First-principles data

Task: estimate the HSE06 result for a phosphorus-for-magnesium substitution (P_Mg) in ZnMgSe2 [P-4m2] (alloy with an ordered atomic arrangement).
Answer: P–Se nearest-neighbour bond length for charge -1 2.40 Å and off-centre displacement of the P atom at charge -1 0.87 Å

Task: estimate the r2SCAN result for a phosphorus-for-magnesium substitution (P_Mg) in Zn3MgSe4 [P-43m] (alloy with an ordered atomic arrangement).
Answer: P–Se nearest-neighbour bond length for charge 0 2.52 Å, off-centre displacement of the P atom at charge 0 0.65 Å, P–Zn nearest-neighbour bond length for charge -1 2.36 Å and off-centre displacement of the P atom at charge -1 0.83 Å